HSE06 on r²SCAN geometries gives a Zn atom (bonded to 3 O; to 4 O without the defect; 2.39 Å from the defect) at an O vacancy holding one H (charge +1; as H on metal; the missing O was bonded to 1 In, 1 Ga and 2 Zn; nearest metals Ga at 1.9 Å, Zn at 2.4 Å, Zn at 2.5 Å, In at 2.8 Å and Ga at 3.3 Å) in amorphous InGaZnO4 (cooled at 270 K/ps) (remark: such values missed their lab check; a learned potential made the glass) a ⁶⁷Zn quadrupolar coupling constant C_Q of 48.7 MHz.
DLPNO-CCSD(T)/CBS//B3LYP-D4 plus ωB97M-V/SMD solvation predicts that the H₃O⁺-promoted hydrolysis of the Si–N bond of the Si3N4 model cluster Si(NH₂)(OH)₂-NHSiH₃ in water (3 added explicit waters, c(etchant) = 1 mol/L, along the associative path) (remark: this method missed its lab check; in ωB97M-V/SMD it lies below a neighboring minimum, so is no barrier from that side) has a Gibbs free energy of the second transition state (H transfer) relative to the separated reactants at 25 °C of 0.6 kJ mol⁻¹.
DFT (PBEsol) predicts that migration of the Ga_Al–V_Al pair in α-alumina in R-3c (path: the lowest for long-range travel, charge -3) (remark: a rival form or path lies close; not checked against measurements) has a lowest principal value of the elastic dipole difference, saddle point minus orientation-averaged ground state (positive = expansive) of -1.5 eV, a middle eigenvalue of ΔP = P_saddle − ⟨P_ground state⟩, with ⟨ ⟩ the average over orientations (positive for lattice expansion) of 5.7 eV and a ΔP_max, largest principal elastic dipole of the transition state after subtracting the orientation-averaged ground-state dipole (positive for dilatation of the crystal) of 19.0 eV.
ωB97M-V/SMD//B3LYP-D4 with no outer waters predicts that the aqueous species Ga(CH₃S)(H₂O)₅²⁺ (octahedral, singlet, ligand bound by 1 thiol S; ligand, in any protonation state: methanethiolate) has an IAO charge on Ga of 1.15 e, an intrinsic atomic orbital charge on the methanethiolate ligand of -0.30 e, an IAO charge per coordinated H2O (avg.) of 0.23 e and a maximum hydrogen IAO charge of 0.451 e.
r²SCAN+rVV10 predicts that the reaction TiCl4 → TiCl3* + Cl* at a full inhibitor layer of bis(dimethylamino)dimethylsilane (bound by SiMe2(NMe2)2 → SiC6H17N2* + ½ H2; 1.9 per nm²) on clean ruthenium (0001) surface (slab cell with a surface area of 1.57 nm²) (remark: not checked against measurements; the inhibitors move aside, over an unknown barrier) has a final-state energy with products adsorbed, relative to reactants at infinite separation of -2.01 eV.
DFT (r2SCAN) predicts that Ta at the Ru(0001)/Ti(0001) coincidence interface (preferred site, one solute per 1.01 nm², interface cell of 16:13 surface cells, relative rotation 13.9°, strain applied to Ti 2.2% and 2.2%) (remark: an idealized interface, with no sites tried inside the Ti) has a distance between the tantalum solute and its closest ruthenium neighbor of 2.66 Å, a Bader charge on the Ta solute atom of 1.41 e, a Hirshfeld magnetic moment of the Ta solute of 0.00 μ_B and a Voronoi volume of the Ta solute of 14.2 Å^3.
ωB97M-V//ωB97X-D3(BJ) gives electron-impact ion-pair formation from gas-phase HfHCl giving HfCl⁺ and H⁻ (remark: not checked against measurements; spin-contaminated) a thermodynamic energy threshold E_thr at 0 K of 9.10 eV.
DFT (r2SCAN) predicts that a pair made of a C atom occupying an O lattice site and a missing O atom in monoclinic gallium oxide (charge +2, on the O site with 4 Ga at 1.87 to 2.08 Å and the O site with 3 Ga at 1.84 to 1.94 Å, atom: C with 1 O at 1.57 Å and 3 Ga at 1.94 to 2.00 Å, part of the defect) has a ground-state Bader charge of C of -0.73 e.
r²SCAN with semicore states predicts that an O atom (bonded to 2 In and 2 Zn at 1.97 to 2.21 Å) in amorphous phase of In-Ga-Zn-O with 1:2:1 cation stoichiometry (non-defective cell, melt-quench realization 4) (remark: such values missed their lab check; a learned potential made the glass) has a C_Q(¹⁷O) of 2.89 MHz.
a mean-field microkinetic model on RPBE//rev-vdW-DF2 (worse than guessing on published processes) predicts that thermal ALD of NiSi on Ni/Si-terminated NiSi(111) from Ni(CH2CHCH2)2, then SiH3Cl (doses: 10 Pa for 2 s then 100 Pa for 10 s, with 5 s purges) (remark: this model missed its lab check; growth from the precursor alone may be false; the model has no sink for the precursor's carbon, so any that stays limits growth; no growth of NiSi, with solid C favoured; that may be false, as this functional puts deposition too far uphill) has a net areal density of Ni atoms added per cycle at 100 °C of 0.00 atoms/nm², a net areal density of Si atoms added per cycle at 100 °C of 0.00 atoms/nm², a net areal density of Ni atoms added per cycle at 200 °C of 0.00 atoms/nm² and a net areal density of Si atoms added per cycle at 200 °C of 0.00 atoms/nm².
r²SCAN+rVV10//rev-vdW-DF2 predicts that the step in which adsorbed Al(CH₃)₃F and adsorbed TiF₃ react to give adsorbed Al(CH₃)₂F and adsorbed Ti(CH₃)F₃ on Al-terminated Al₃Ti(110) (remark: this method puts whole depositions too far uphill; may include the slab's own magnetism) has a reaction energy with each species adsorbed separately of -1.09 eV.
rev-vdW-DF2 predicts that CH₂CHCH_ads on molybdenum (110) has a net Bader charge of the adsorbate of -1.08 e, an adsorption-induced work function shift Δφ for a surface area of 1.12 nm² per adsorbate of -0.36 eV and a highest harmonic vibrational frequency of the adsorbate of 3039 cm⁻¹.
PBE0-D3(BJ) gives the gas-phase reaction SiF3(NiPr2) → SiF3(NHiPr) + propene (remark: not checked against measurements) a molar enthalpy of reaction, Δ_rH_m, at 298 K of 72.0 kJ mol⁻¹ and a ΔS_rxn at 298 K and 1 bar of 197 J/(mol K).
transition-state theory with Eckart tunneling on CCSD(T)//ωB97X-D3(BJ) predicts that the abstraction reaction GeCl₄ + H → GeCl₃ + HCl in the gas phase (remark: this method's rates of abstraction were about tenfold off measurements; its basis overbinds saddles with such heavy atoms, so the barrier is probably too low) has a log₁₀ of the rate coefficient in cm³ molecule⁻¹ s⁻¹ at 100 °C in the high-pressure limit of -16.7, a log₁₀ of the rate coefficient in cm³ molecule⁻¹ s⁻¹ at 200 °C in the high-pressure limit of -15.3, a log₁₀ of the rate coefficient in cm³ molecule⁻¹ s⁻¹ at 300 °C in the high-pressure limit of -14.3 and a log₁₀ of the rate coefficient in cm³ molecule⁻¹ s⁻¹ at 400 °C in the high-pressure limit of -13.6.
a collision-limit estimate on r²SCAN-D4//PBE0-D3(BJ) predicts that the gas-phase reaction GaBr3(py) → GaBr3 + pyridine (py: pyridine) (remark: not checked against measurements) has a log10 of the upper-bound first-order rate constant (s⁻¹) in the high-pressure limit at 200 °C of 2.9, a log10 of the upper-bound first-order rate constant (s⁻¹) in the high-pressure limit at 300 °C of 5.5 and a log10 of the upper-bound first-order rate constant (s⁻¹) in the high-pressure limit at 400 °C of 7.3.
r²SCAN+rVV10//rev-vdW-DF2 gives the reaction NH3* → NH2* + H* on Si-terminated IrSi(011) (axes b < a < c) (remark: the same calculation in rev-vdW-DF2 missed its lab check) an energy barrier for the surface reaction from the adsorbed initial state of 0.77 eV and an E_a,app (from the gas-phase reactant) of -0.73 eV.
HSE06 on r²SCAN+rVV10 geometries predicts that ZrO₂:Gd (Pca2₁, 6.25% cation-site substitution, 1.56% of O sites vacant for charge balance) (Zr₃₀Gd₂O₆₃ SQS supercell, one configuration, matched to the polar phase's (001) plane at 0% biaxial strain, own lowest-energy orientation) (remark: not checked against measurements) has an energy difference from the polar Pca2_1 film, E − E_film(Pca2_1) of 0.0 meV per formula unit.
CCSD(T)-corrected RPA+rSE//r²SCAN+rVV10 gives CH₄ on a Si(100)-(2×1) slab whose dimer atoms each carry one H (molecular adsorption, coverage 0.85 nm⁻²) (remark: not checked against measurements) an adsorption energy (negative if bound) of -0.12 eV.
PBEsol ΔSCF on r²SCAN+rVV10 geometries predicts that a surface Zn atom (bonded to 4 O; 1.3 Å below the adsorbate-free surface's top heavy atom) beside the adsorbed product of the step OH* + CF3COOH → O2CCF3* + H2O on hydroxylated wurtzite ZnO(0001), with 5.6 bridging OH per nm² (coverage 0.92 per nm²) (remark: its lab check passed, but had no case like this; the slab has an unscreened polarization field; the slab's own field lowers the top's lines by roughly 0.2 eV against the substrate's; the product may have lower forms) has a ΔBE(Zn 2p3/2) vs. the substrate peak of 0.56 eV.
transition-state theory on r²SCAN+rVV10 predicts that the reaction C6H5S* + H2 → PhSH + H* at a full inhibitor layer of benzenethiol (bound by PhSH + NH2* → C6H5S* + NH3; 3.4 per nm²) on amorphous Si₃N₄ surface with 4.3 NH₂ nm⁻² and 4.3 NH nm⁻² (1.16 nm² surface unit cell, gas-phase pressure of 10 Pa) (remark: this method missed its lab check on layers' densities and losses; its edge-sharing tetrahedra may be unusually reactive; one patch of a glass that a learned potential made; the slab has a lower form) has an Arrhenius activation energy of the surface reaction starting from the adsorbed state at 250 °C of 2.16 eV, a lg(A/s⁻¹) for the forward reaction of the adsorbed reactant, T = 250 °C of 10.5, a decadic logarithm of the rate coefficient in s⁻¹ for reaction out of the adsorbed state at 250 °C of -10.3, a decadic logarithm of the reverse reaction rate constant, k in s⁻¹, at 250 °C of -5.0, a −k_B d ln k_des/d(1/T) of the gaseous product at 250 °C of 0.64 eV and a log10 of the pre-exponential of the product desorption step in s⁻¹ at 250 °C of 16.8.
DFT (PBEsol) gives the layered Ruddlesden-Popper perovskite Ca₃Ti₂O₇ (Cmc21, zero stress, ideal RP cell axes, a ≤ b) (remark: the same calculation in PBEsol on the r2SCAN+rVV10 structure missed its lab check) an electronic dielectric constant along a of 5.47, an ion-clamped dielectric constant along b of 5.47 and a high-frequency relative permittivity parallel to the c axis of 5.23.
ωB97M-V//ωB97X-D3(BJ) predicts that the reaction GeCl(OH)₂(g) → GeCl(OH)(g) + OH(g) (remark: not checked against measurements) has a bond dissociation energy at 0 K of 2.00 eV.
binary-encounter-Bethe (BEB) theory on Hartree-Fock orbitals with an ωB97M-V threshold gives gaseous Sb(iPr)Cl2 (name: dichloro(isopropyl)antimony) (remark: not checked against measurements) an electron-impact TICS at 70 eV of 18.2 Å², an electron-impact TICS at 100 eV of 17.4 Å², an electron-impact TICS at 200 eV of 13.4 Å², an electron-impact TICS at 500 eV of 7.67 Å² and an electron-impact TICS at 1000 eV of 4.60 Å².
DFT (r2SCAN) gives an In atom (bonded to 5 O at 2.09 to 2.23 Å) in amorphous phase of In-Ga-Zn-O with 2:3:1 cation stoichiometry (non-defective cell, melt-quench realization 1) (remark: such values missed their lab check, which had only other elements; a learned potential made the glass) a ¹¹⁵In C_Q of -188 MHz and a η (EFG) of 0.12.
LAK on r²SCAN geometries predicts that a Zn atom (with a share of the trapped electrons; neighbours O at 1.97, 1.99 and 2.14 Å; nearest metal Zn at 2.54 Å; 1.82 Å from the defect) at an O vacancy (charge 0; the missing O was bonded to 1 In and 3 Zn; nearest metals Zn at 1.4 Å, Zn at 1.8 Å, In at 2.0 Å, Zn at 2.5 Å and Zn at 3.1 Å) in amorphous In-Zn mixed oxide with a molar In-to-Zn ratio of 1:3 (remark: such values missed their lab check; a learned potential made the glass; the structure isn't a minimum in HSE06) has a ⁶⁷Zn quadrupolar coupling constant C_Q of 16.6 MHz and a η (EFG) of 0.44.
ωB97M-V/SMD//B3LYP-D4 predicts that the first transition state in the aqueous cleavage of the Ge-H bond of Ge(GeH3)(OH)2-H (a cluster model of germanium) by HF (3 further explicit waters, etchant at 1 mol/L, associative path; at this point: Ge-F forms and 2 H transfers) has a bond order (Wiberg) of the Ge–H linkage to the departing fragment of 0.91, an IAO partial charge of the central Ge of 1.06 e, a charge of the departing H atom in the intrinsic atomic orbital basis of -0.11 e and a Wiberg bond index (WBI) for the incipient Ge–F bond of 0.20.
rev-vdW-DF2//r²SCAN+rVV10 predicts that the reaction Ru(tmm)(CO)3 → Ru(CO)3* + tmm* (Ru(tmm)(CO)3 = tricarbonyl(trimethylenemethane)ruthenium) at a full inhibitor layer of benzenethiol (bound by PhSH → C6H5S* + ½ H2; 5.4 per nm²) on clean copper (111) surface (slab cell with a surface area of 1.48 nm²) (remark: not checked against measurements; a surface atom is drawn up, over an unknown barrier; from a constrained structure, not a true saddle; its electronic state is in doubt) has an apparent barrier (transition state vs. separated reactants) of 3.18 eV, an E_TS − E_IS, with the adsorbed state as initial state (IS) of 3.55 eV and an increase in TS energy caused by the inhibitor, relative to the uninhibited surface, each at its best site of 3.18 eV.
transition-state theory on rev-vdW-DF2//r²SCAN+rVV10 (no better than guessing on published processes) predicts that the initial uptake of tetrakis(dimethylamido)hafnium after the inhibitor trimethylamine (100 Pa; a layer with a one-molecule gap in each cell wherever it stays) on pristine Ru(0001) compared to a-HfO₂ with a surface OH density of 6.7 per nm² (at 10 Pa precursor) (remark: this method missed its lab check on sticking probabilities; first steps on ideal surfaces, not a film's selectivity; one patch of a glass that a learned potential made; this approach missed its lab check on selectivity; uptake on Ru(0001) may be too high) has a log10(R_Ru(0001)/R_HfO₂) for uptake at 150 °C of -8.4, a log10(R_Ru(0001)/R_HfO₂) for uptake at 250 °C of -8.8 and a log10(R_Ru(0001)/R_HfO₂) for uptake at 350 °C of -8.9.
DFT (r2SCAN) predicts that a Ga atom (bonded to 4 O; 2.82 Å from the defect) at interstitial H (charge +1; as a hydroxyl; nearest metals Zn at 2.3 Å, Zn at 2.3 Å, In at 2.6 Å, Ga at 2.8 Å and In at 3.0 Å) in amorphous phase of In-Ga-Zn-O with 2:1:1 cation stoichiometry (remark: not checked against measurements; a learned potential made the glass; without the cell's charged background, about 0.2 eV higher per unit of positive charge; with the core hole its sign may differ) has an initial-state Ga 1s binding energy relative to the average for gallium in the defect-free film of -0.27 eV and an initial-state ΔBE(Ga 1s) vs. the same atom without the defect of 0.10 eV.
r²SCAN+rVV10 predicts that 3-hexyne adsorbed on Cu2O(100) with 5.6 bridging OH per nm² (a model of copper's native oxide) (1.43 nm² cell) (remark: not checked against measurements) has a molecular ΔE_ads (negative for binding) of -0.80 eV.
DFT (r2SCAN) predicts that carbon substituted for silicon near the interface of SiO₂ with the (1-100) face of 4H-SiC (in 4H-SiC, 2.0 Å from interface 1, site coordinated by 4 C) (remark: one site in one model; one charge is only metastable; the same calculation in HSE06 missed its lab check) has a position of the -1/-2 charge transition level relative to the valence-band maximum of 4H-SiC of 3.14 eV.
r²SCAN ΔSCF on r²SCAN+rVV10 geometries predicts that a Cl atom (bonded to Zr of the surface; accepting 2 H bonds from O) of reacted HCl (split into Cl (on Zr) and H (on O)) on hydroxylated monoclinic ZrO2(-111), with 4.5 bridging OH per nm² (coverage 0.75 per nm²) (remark: its lab check passed, but had no case like this; other products may be lower) has a Cl 2p3/2 BE (vs. E_vac of the adsorbate-free surface, one-point calibration to experiment) of 202.89 eV.